| Compound | Symmetry | Case | Method | Remark | Common logarithm of the equilibrium O-to-host atom ratio in solid solution at 100 °C | Common logarithm of the equilibrium O-to-host atom ratio in solid solution at 400 °C | Common logarithm of the equilibrium O-to-host atom ratio in solid solution at 800 °C |
|---|---|---|---|---|---|---|---|
| PtAl2 | Fm-3m | interstitial O, under 1 bar of O2, if no compound forms | r²SCAN | not checked against measurements; the lowest interstitial has a host atom off its site, which may take a high barrier to reach; in the undisturbed crystal it would dissolve less, bind to vacancies more strongly and perhaps move faster; beyond the dilute limit, so only a formal value | 28.2 | 14.2 | 7.8 |
| Ta4N5 | I4/m, tetragonal | point defect O_i, 1 bar O2 atmosphere, in the absence of compound formation | r2SCAN+rVV10 on rescaled r2SCAN geometries | not checked against measurements | -12.1 | -9.0 | -7.5 |